{"formula": "orthorhombic Mg-Al-Sn compound Mg14AlSn", "sg": "#38", "xc": "r²SCAN", "remark": "doubtful", "density of states within about 0.4 eV of the Fermi level [states/eV per atom]": 0.357}
{"formula": "TaNb3W3Mo", "sg": "R3m", "xc": "r²SCAN", "density of states within about 0.4 eV of the Fermi level [states/eV per atom]": 0.717}